{"compound": "orthorhombic CaSnO3 (calcium metastannate)", "space_group": "Pnma, orthorhombic", "system": "oxygen vacancy (V_O), Wyckoff position 8d at (0.2, 0.55, 0.7)", "method": "DFT-HSE06", "(+2/+1) thermodynamic transition level above the valence band edge [eV]": 2.98, "(+2/+1) thermodynamic transition level below the conduction band edge [eV]": 1.20, "(+1/0) thermodynamic transition level above the valence band edge [eV]": 3.03, "(+1/0) thermodynamic transition level below the conduction band edge [eV]": 1.16}
{"compound": "monoclinic TiSn9O20", "space_group": "C2/m, monoclinic", "system": "oxygen self-interstitial (O_i)", "method": "DFT-HSE06", "(+2/+1) thermodynamic transition level above the valence band edge [eV]": 0.10, "(+2/+1) thermodynamic transition level below the conduction band edge [eV]": 3.16, "(+1/0) thermodynamic transition level above the valence band edge [eV]": 0.67, "(+1/0) thermodynamic transition level below the conduction band edge [eV]": 2.60}
{"compound": "rutile tin(IV) oxide", "system": "chlorine at the oxygen position (Cl_O)", "method": "r2SCAN with HSE06 band edges", "remark": "further charges may be stable", "(+1/0) thermodynamic transition level above the valence band edge [eV]": 2.82, "(+1/0) thermodynamic transition level below the conduction band edge [eV]": 0.03, "lab value": "SnO2 (rutile, P42/mnm): defect level below the conduction band = 0.12 eV (for Cl, donor)"}
{"compound": "triclinic Cu2WO4", "space_group": "P-1, triclinic", "system": "nitrogen at the oxygen position (N_O), on the 2i (0.13, 0.66, 0.6) site", "method": "r2SCAN with HSE06 band edges", "remark": "further charges may be stable", "(0/-1) thermodynamic transition level above the valence band edge [eV]": 0.52, "(0/-1) thermodynamic transition level below the conduction band edge [eV]": 1.82}